First-principles data

reaction CH$_{3}$CH$_{2}$OH* → CH$_{2}$CH$_{2}$OH* + H* on Mo(110) with 1.1 toluene per nm² preadsorbed, 1.75 nm² of surface per periodic cell
functional: harmonic transition-state theory on RPBE//rev-vdW-DF2
log10(k$_{f}$/s⁻¹) at 200 °C: 2.9
log10(k$_{f}$/s⁻¹) at 300 °C: 4.5
log10(k$_{f}$/s⁻¹) at 400 °C: 5.6
log10 of the reverse rate constant in s⁻¹ at 300 °C, per site at unit coverages: 2.9

gas-phase reaction NbCl$_{4}$I + HI → NbCl$_{3}$I$_{2}$ + HCl
functional: r2SCAN-D4//ωB97X-D3(BJ)
remark: the same calculation in ωB97M-V missed its lab check on activation energies
enthalpy of activation at 298 K (singlet pathway, from separated reactants): 15.9 kJ/mol

hydroxylated monoclinic HfO$_{2}$(-111) slab carrying 2.3 bridging and 2.3 terminal OH groups per square nanometer, band of the Hf-O stretch of OH bonded to two Hf (the lower in wavenumber of 2 such; one mode per cell) at the reacting site after the step O-HfCl3* + H2O → O-HfCl2(OH)* + HCl (earlier: HfCl4 binds at O-H and loses Cl as HCl), cell covering 1.3 square nanometres
functional: r2SCAN+rVV10
remark: such values missed their lab check in r2SCAN+rVV10; the product may have lower forms; less sure, as it couples to atoms that were held
harmonic frequency: 438 cm^-1
harmonic wavenumber after deuteration (H → D): 423 cm^-1

breaking of the Si–H bond in SiH$_{2}$(OH)-H by aqueous OH⁻, 3 added explicit waters, c(etchant) = 1 mol/L, along the associative path
functional: LC-ωPBE-D3(BJ)/SMD//B3LYP-D4
remark: this method missed its lab check
Gibbs free energy of the product complex relative to the separated reactants at 25 °C: -83.0 kJ/mol

unsupported ultrathin film of rutile-phase TiO$_{2}$ (P42/mnm) consisting of 6 cation planes parallel to (110), 2×1 cell, bare faces, 2 yttrium in place of titanium and 1 oxygen vacancy per 38 Å² cell, dopants in the middle layers
functional: r2SCAN+rVV10
remark: not checked against measurements
solution energy (taking up bixbyite Y2O3 and giving off rutile TiO2): 0.898 eV per Y
magnitude of the dopant-induced change in the vacuum potential step across the slab: 0.65 eV

1L-In$_{2}$S$_{3}$ (α-In$_{2}$Se$_{3}$ type), in a form with sixfold metals and the middle anion off-centre, on its own relaxed lattice
functional: PBEsol
remark: not checked against measurements
energy difference ΔE with respect to the polar phase: -54.98 meV per 5-atom cell

Ta$_{2}$N (P-31m, #162), Ar$_{i}$, a further low-energy site, Ar surrounded by 6 Ta and 8 N, offset 2.16 Å from the closest undisplaced Ta position
functional: r2SCAN
minimum Ar-Ta distance: 2.53 Å
minimum Ar-N distance: 2.59 Å

rock salt AlN with Li on 2.08% of the cation sites and Ti on 4.17% of the cation sites, stress-free, one quasi-random Al45Ti2LiN48 cell
functional: r2SCAN+rVV10
remark: this method missed its lab check
ΔE relative to wurtzite: 248.0 meV per formula unit